When a freestanding ZrO2 membrane with (112) faces and 8 cation layers, derived from the tetragonal P42/nmc polymorph (reference cell for hkl: 3.6 × 3.6 × 5.2 Å, O → NH substitutions per face: 1 per 37 Å²) is calculated with one-shot HSE06 on r²SCAN+rVV10 orbitals and geometries (remark: not checked against measurements; the bare film is only metastable), the E(products) − E(reactants) per O replaced by NH when the bare slab reacts with NH3 and liberates H2O is 0.874 eV.